A neutral In interstitial in Mg5In [P-62m] (36-atom cell) was studied in GGA-PBE, where its DOS within ~0.4 eV of EF equals 0.358 states/eV per atom.
Within rev-vdW-DF2, a neutral Zr vacancy in HfZrS2Te2 [Pm] (24-atom cell) is found to have a DOS within ~0.4 eV of EF of 0.353 states/eV per atom.
Within WC, VMo3N4 [P63/mmc] is found to have a DOS within ~0.4 eV of EF of 0.483 states/eV per atom.
Neutral V_Nb in Nb₂CAs MAX phase (32-atom cell) was studied in rVV10, where its DOS within ~0.4 eV of EF equals 0.301 states/eV per atom.